rhombohedral InTaF₆ [R-3, No. 148] was studied in DFT-PBEsol, where its static k value equals 8.8.
Within DFT-PBEsol, tetragonal Sc₂ZnGeN₄ [I-4, No. 82] ((110) biaxial strain, ε = +0.8%) is found to have a static k value of 12.4.
MgTe [R3m] was studied in DFT-r2SCAN, where its static k value equals 7.3. In the lab, MgTe (β, wurtzite, P63mc) shows a static permittivity of 6.1.
Within DFT-r2SCAN, orthorhombic BaY₂S₂Se₂ [Cccm, No. 66] is found to have a static k value of 9.9.
Within DFT-PBEsol, tetragonal RbK₃Na₄S₄ [I4mm, No. 107] (shear strain of +3.6% between the [100] and [001] directions) is found to have a static k value of 9.0.
Within r2SCAN+D3(BJ), orthorhombic YAlO₃ [Imma, No. 74] (-3% uniaxial strain parallel to [100]) is found to have a static k value of 17.9. As measured, unstrained YAlO3 (phase not stated) has a static permittivity of 16 (77 K, at 10 GHz).
Within DFT-PBEsol, trirutile ZnTa₂O₆ (-1.5% uniaxial strain parallel to [001]) is found to have a static k value of 38.3. In experiments on unstrained ZnTa2O6 (Pbcn), the static permittivity is 38 (ceramic, 298 K).
Within DFT-r2SCAN, monoclinic Sb₂Ge₂O₇ [C2/m, No. 12] (at 12 GPa) is found to have a static k value of 35.5.
Within DFT-PBEsol, ZnCd3SeTe3 [Pmm2] (remark: doubtful) is found to have a static k value of 12.1.
Within DFT (LDA), tetragonal CaPbCl₄ [P4/mmm, No. 123] is found to have a static k value of 14.3.
orthorhombic Na₄AuBr₃ [Cmmm, No. 65] was studied in GAM, where its static k value equals 8.8.
Within PBEsol+D3(BJ), pyrite-type MgO₂ ((001) biaxial strain, ε = -1.5%) is found to have a static k value of 6.3.
rhombohedral InGaY₂N₄ [R3m, No. 160] (+3.6% axial strain along [11-20] at fixed cross-section) was studied in DFT-r2SCAN (remark: doubtful), where its static k value equals 14.7.
CsRb2Au3As2 [R-3m] was studied in DFT-PBEsol (remark: doubtful), where its static k value equals 13.8.
Within DFT-r2SCAN, orthorhombic Cs₂AgAuTiS₄ [C222, No. 21] is found to have a static k value of 9.0.
Within DFT-PBEsol, tetragonal InGaAl₂P₄ [I-4, No. 82] is found to have a static k value of 11.9.